Calculated properties

| Compound | Case | Method | Remark | Result |
|---|---|---|---|---|
| fluorinated In2O3(111) surface of the bixbyite phase at a F coverage of 3.4 nm⁻² | ligand transfer F* + BCl3 → Cl* + BFCl2, which hands Cl to a top In atom (originally bonded to 3 O and 3 F), 1.78 nm² cell | r2SCAN+rVV10 | not checked against measurements | energy of adsorption before the reaction step (negative if bound) -1.83 eV; energy of reaction between the separated reactants and the separated products -0.99 eV; energy of the adsorbed product state with respect to the separated reactants -1.21 eV; product desorption energy 0.22 eV |
| interstitial F at the (112)[1-10] symmetric tilt grain boundary in C11b MoSi2 | 1.22 solute atoms per nm² | r2SCAN | - | smallest distance between an fluorine atom and any silicon atom 1.74 Å; smallest distance between an fluorine atom and any molybdenum atom 2.13 Å; net atomic charge of the F solute from Bader analysis -0.92 e; extra boundary-normal displacement of the grains compared with the clean boundary (positive = expansion) 0.04 Å |